Calculated properties

| crystal | space group | functional | result |
|---|---|---|---|
| N4 Nb1 Sc2 Ti1 | P2/m, No. 10 | r²SCAN | N 2p orbital occupancy per atom 4.2; band center ε_2p − E_F of occupied N states -4.99 eV |
| Ba4 Ni1 O30 Ta10 | C2, No. 5 | r²SCAN+U | average volume of barium atoms by Bader partitioning 22.7 Å^3; average volume of nickel atoms by Bader partitioning 10.0 Å^3; average volume of tantalum atoms by Bader partitioning 9.0 Å^3; average volume of oxygen atoms by Bader partitioning 13.7 Å^3 |
| Ba2 La1 O6 Pa1 | P21/c, No. 14 | r²SCAN | ΔE_hull 0.0 meV/atom; atomization energy per atom 6.72 eV/atom; mass density 6.89 g/cm³; formation enthalpy with spin-orbit coupling -3.585 eV/atom |
| MoP2O7 | P21 | r²SCAN+U | net spin moment 0.20 Bohr magnetons per atom |